{"formula": "gaseous SiMe3(CF3)", "case": "name: trimethyl(trifluoromethyl)silane", "xc": "binary-encounter-Bethe (BEB) theory on Hartree-Fock orbitals with an ωB97M-V threshold", "remark": "not checked against measurements", "Maxwellian-averaged ionization rate coefficient at an electron temperature of 2 eV [m³/s]": 1.6e-16, "Maxwellian-averaged ionization rate coefficient at an electron temperature of 3 eV [m³/s]": 1.7e-15, "Maxwellian-averaged ionization rate coefficient at an electron temperature of 5 eV [m³/s]": 1.4e-14, "Maxwellian-averaged ionization rate coefficient at an electron temperature of 10 eV [m³/s]": 8.5e-14}
{"formula": "pseudomorphic nickel film two atomic layers thick on (100)-oriented copper", "xc": "RPBE", "remark": "the added element's arrangement is assumed", "work function [eV]": 4.69}
{"formula": "Al2O3 glass", "case": "reaction Al-O + HF → Al-F + H-O of one molecule with one Al-O bond, at one 1.91 Å bond picked as typical, with the attacked Al bonded to 5 O, and the leaving O to 4 Al at angles of 91°, 92° and 156° to the bond, in the product", "xc": "r2SCAN+rVV10", "remark": "a learned potential made the glass; the molecule splits at another bond first; the attacked bond doesn't fully break", "distance between the attacked Al and the leaving O [Å]": 2.25, "r(Al_attacked–F_molecule) [Å]": 1.81, "d(F_molecule–H_transferred) [Å]": 1.42, "O···H distance (leaving atom to transferred atom) [Å]": 1.03}
{"formula": "individual Ru adatom at the Ni(111) B-step with triangular microfacets", "xc": "RPBE", "remark": "the same calculation in r2SCAN+rVV10 missed its lab check on metal adatoms; one such structure, met by chance", "E_ad from the free atom, after surface incorporation or rearrangement [eV]": -4.946}
{"formula": "the reaction CH3C(CH2)CH3* → CH3C(CH2)CH2* + H* on Mo(110)", "xc": "RPBE//rev-vdW-DF2", "remark": "not checked against measurements", "reaction energy for separately adsorbed reactants and products [eV]": -0.74}
{"formula": "α-quartz silicon dioxide", "sg": "P3_221, No. 154", "case": "silicon-site iridium, charge +2, spin 1/2, about C2 symmetry, nucleus: O with 2 Si at 1.59 to 1.64 Å, 3.47 Å from the atom with the most spin, mean of 2 alike", "xc": "PBEsol on HSE06 geometries", "¹⁷O A_iso [MHz]": -1.10, "anisotropic ¹⁷O hyperfine coupling constant b (A∥ = a + 2b) [MHz]": -1.23, "e²qQ/h for ¹⁷O [MHz]": -4.95, "spin density integrated over the atom's Voronoi cell [electrons]": 0.007}
{"formula": "beta-gallia", "case": "pair made of oxygen-site fluorine and oxygen-site nitrogen, charge +1, spin 1/2, on the O site with 3 Ga at a mean 1.91 Å and the O site with 3 Ga at a mean 1.87 Å, about C1 symmetry, nucleus: O with 3 Ga at 1.80 to 1.97 Å, 2.88 Å from the atom with the most spin", "xc": "r2SCAN on HSE06 geometries", "remark": "in a test radical the isotropic part was over 25% off the all-electron value", "¹⁷O A_iso [MHz]": -8.81, "anisotropic ¹⁷O hyperfine coupling constant b (A∥ = a + 2b) [MHz]": -5.93}
{"formula": "C", "sg": "Fd-3m", "case": "F on C's site, net spin 1 μB at charge +2 and 0 μB at charge +1", "xc": "DD-r2SCAN", "remark": "may be a broken-symmetry spin state; such barriers missed their lab check, and real ones can be far lower", "classical barrier for hole capture at charge state +1 (configuration-coordinate diagram) [eV]": 0.01, "Marcus activation energy for hole capture by the defect in charge state +1 [eV]": 0.00}
{"formula": "otherwise Cl-saturated Ge(001)(2×1)", "case": "reaction SiH4(g) → SiH3* + H* (dissociative adsorption) at the two atoms of one dimer (bare Ge and bare Ge), lateral cell area of 2.56 nm²", "xc": "r2SCAN+rVV10", "remark": "not checked against measurements", "reaction energy from separated reactants to product [eV]": -1.76}
{"formula": "AlN(10-10), with one NH2 on each top Al and one H on each top N, after replacing 1.1 NH2 per nm² by F", "case": "A = 0.93 nm² per surface cell", "xc": "r2SCAN+rVV10", "back bonds broken per computational cell": 0.0}
{"formula": "bare bixbyite In2O3(111)", "case": "reaction In(CH3COO)* + CH3COOH(g) → In(CH3COO)2* + H* (on O) at a top In atom (originally bonded to 5 O), 1.78 nm² cell", "xc": "RPBE//r2SCAN+rVV10", "remark": "not checked against measurements; a state may be metastable", "ΔE_uptake of the ligand [eV]": 0.11}
{"formula": "surface-hydroxylated m-HfO2(-111) (2.3 OH_t and 2.3 OH_br per nm²)", "case": "C atom (in C3H8HfN; bonded to 3 H and N) of the adsorbed product of the step O-H* + (O)2Hf(NEtMe)2* → (O)3Hf(NEtMe)* + HNEtMe (earlier: Hf(NEtMe)4 binds at O-H and loses NEtMe as HNEtMe, then the grafted group loses NEtMe as HNEtMe to another O-H), surface coverage 0.76 nm⁻²", "xc": "PBEsol ΔSCF on r2SCAN+rVV10 geometries", "remark": "its lab check passed, but had no case like this; the product may have lower forms", "carbon 1s ionisation energy referred to the adsorbate-free surface's vacuum level after calibration against a single measured line [eV]": 290.71}
{"formula": "H-passivated Si(001)-(2×1) with rebonded SB step edges", "case": "reaction Cl(g) + H* → HCl(g) (abstraction by a radical) at a surface Si atom that is rebonded to a step, lateral cell area of 4.73 nm²", "xc": "r2SCAN+rVV10", "remark": "the path is probably at a poor site", "ZPE(separated products) − ZPE(separated reactants) [eV]": -0.03}
{"formula": "H loss from Ti(CH3)2* to give Ti(CH2)(CH3)* and H* on the Si-terminated (210) facet of TiSi (axis convention b < c < a)", "xc": "harmonic transition-state theory on rev-vdW-DF2", "remark": "this method missed its lab check on barriers", "log10 k_fwd (s⁻¹) at 200 °C": 3.3, "log10 k_fwd (s⁻¹) at 300 °C": 5.1, "log10 k_fwd (s⁻¹) at 400 °C": 6.3, "base-10 logarithm of the per-site reverse rate constant in s⁻¹ at 300 °C and unit coverages": 7.7}
{"formula": "C2H2 adsorbed on bare TiSi2(001), Strukturbericht type C54", "case": "undissociated, 0.64 molecules/nm²", "xc": "rev-vdW-DF2", "remark": "not checked against measurements; the thin slab distorts; the surface is metastable, as it has a lower form", "energy of adsorption, negative when adsorption is favorable [eV]": -3.03}
{"formula": "F-loss channel forming RuH⁻ in DEA to gaseous RuHF", "xc": "B2GP-PLYP-D3(BJ)//ωB97X-D3(BJ)", "remark": "not checked against measurements; a ground state's spin is unsure", "0 K thermochemical threshold energy [eV]": 3.86}